Calculated properties

crystal & symmetry & case & method & remark & result \\
\hline
Sn3SeS5 & P3m1 & - & r2SCAN+D3(BJ) & - & density 4.666 g/cm³; mean distance to the nearest neighbour 2.588 Å; lattice constant a 3.687 Å; lattice constant c 18.00 Å; mean distance from the Sn site to its 6 nearest neighbours 2.593 Å \\
CsCl-type CoSi & Pm-3m & +6.75% [001]/[110] shear strain & PBEsol+DMFT & - & largest lasting moment of a d shell in the paramagnet 0.257 μB; largest instantaneous moment of a d shell 1.313 μB; mass enhancement of the quasiparticles 1.449 \\
K3Al2GaSb3H3 & Cm & - & r2SCAN+D4 & doubtful: it includes the strain energy of another functional's geometry & formation energy -0.4 eV per atom \\
MoZrSi & P-62m & - & MACE-MPA-0 (machine-learned potential) & - & elastic constant C44 103.4 GPa; Poisson's ratio (Hill average) 0.295; longitudinal speed of sound in a polycrystal 6.764 km/s; transverse speed of sound in a polycrystal 3.647 km/s; elastic Debye temperature 473.1 K \\
MnZnSn2O6 & R3 & - & HISS & without LO-TO splitting & highest zone-center phonon 673 cm⁻¹ \\
GaPt2Mg & P4/mmm & - & BLYP & doubtful: it includes the strain energy of another functional's geometry & formation energy -0.7 eV per atom \\
Pd3Ru & Pm-3m & - & PBEsol & - & density of states within about 0.2 eV of the Fermi level 1.532 states/eV per atom; mean Fermi velocity 3.324 10⁵ m/s; shear modulus (Hill average) 99.38 GPa; Young's modulus (Hill average) 261.6 GPa; elastic constant C11 321.6 GPa; elastic constant C12 195.3 GPa \\
Cu4Pt & I4/m & - & PBEsol & - & bulk modulus 191 GPa \\